DFT-PBEsol predicts that a (010)-oriented surface of CaMg₃Zn in #11 (d_slab = 4.3 Å) (remark: doubtful) has an electronic density of states near the Fermi level (within about 0.2 eV) of 0.742 states/eV per atom.

DFT-r2SCAN predicts that a (100)-oriented surface of YVGe in #129 (d_slab = 9.6 Å) (remark: doubtful) has an electronic density of states near the Fermi level (within about 0.2 eV) of 0.667 states/eV per atom, a spin polarisation near the Fermi level of 0.25 % and a largest atomic spin magnetic moment of 1.802 μ_B.

DFT-PBEsol gives InGa₂BAs₄ in #160 an electronic density of states near the Fermi level (within about 0.2 eV) of 0.038 states/eV per atom, a Hill shear modulus of 39.12 GPa, an E_Hill of 99.37 GPa, a second-order elastic constant C11 of 119.1 GPa, a second-order elastic constant C12 of 46.87 GPa and a second-order elastic constant C13 of 38.86 GPa.

DFT (LDA) predicts that a (100)-oriented surface of Pd₃Ni in #139 (d_slab = 7.6 Å) has an electronic density of states near the Fermi level (within about 0.2 eV) of 1.828 states/eV per atom, a spin polarisation near the Fermi level of -41.51 % and a largest atomic spin magnetic moment of 0.870 μ_B.

DFT (LDA) gives nickel monosilicide in #59 an electronic density of states near the Fermi level (within about 0.2 eV) of 0.275 states/eV per atom and a mean Fermi velocity ⟨vF⟩ of 5.894 10⁵ m/s.

rev-vdW-DF2 gives a free-standing 2D crystal of PtNb₂S₆ in #12 (1L nanosheet) an electronic density of states near the Fermi level (within about 0.2 eV) of 0.160 states/eV per atom.

DFT-PBEsol predicts that a (100)-oriented surface of Zr₂InAl in #139 (d_slab = 4.3 Å) has an electronic density of states near the Fermi level (within about 0.2 eV) of 1.907 states/eV per atom.

optPBE-vdW gives a (101̄0)-oriented surface of Mg₃Pt₂PdGa₃ in #189 (d_slab = 18.1 Å) (remark: doubtful) an electronic density of states near the Fermi level (within about 0.2 eV) of 0.352 states/eV per atom.

DFT (LDA) gives Mn₃C₂ in #167 an electronic density of states near the Fermi level (within about 0.2 eV) of 0.740 states/eV per atom, a spin polarisation near the Fermi level of -6.12 % and a largest atomic spin magnetic moment of 1.776 μ_B.

TASK predicts that CeZn₂Al₂ in #139 has an electronic density of states near the Fermi level (within about 0.2 eV) of 1.226 states/eV per atom, a spin polarisation near the Fermi level of 78.79 % and a largest atomic spin magnetic moment of 0.769 μ_B.

optB88-vdW predicts that the (100) surface of BaAgCuSb2 in P4/nmm (9.4 Å film) has an electronic density of states near the Fermi level (within about 0.2 eV) of 0.431 states/eV per atom.

DFT-r2SCAN gives a (110)-oriented surface of rock-salt plutonium monotelluride (d_slab = 4.3 Å) an electronic density of states near the Fermi level (within about 0.2 eV) of 1.286 states/eV per atom, a spin polarisation near the Fermi level of 99.99 % and a largest atomic spin magnetic moment of 5.663 μ_B.